Simulation summary

Q: What does r²SCAN+rVV10 with HSE06 band edges give for Ta on the W site in 2H-tungsten(IV) telluride (No. 194) (under the most favorable growth conditions for the defect)?
A: The formation energy with Fermi level in mid gap is -0.09 eV.

Task: estimate the r²SCAN+rVV10 with HSE06 band edges result for a missing Ba atom in BaYCuTe3 (No. 63) (under the most favorable growth conditions for the defect).
Answer: formation energy with Fermi level at valence band top (charge 0) 1.29 eV, formation energy with Fermi level at valence band top (charge -1) 1.31 eV and formation energy with Fermi level at valence band top (charge -2) 1.41 eV